{"formula": "CHNH(ads) → CH(ads) + NH(ads) on Al-terminated ZrAl3-type ZrAl3(110)", "xc": "rev-vdW-DF2", "TS C···N distance (bond cleavage) [Å]": 2.05, "ν_imag of the transition state (magnitude, slab frozen) [1/cm]": 427, "Bader charge on the adsorbate in the transition state (net) [e]": -2.42, "ZPE difference between transition state and initial state [eV]": -0.11}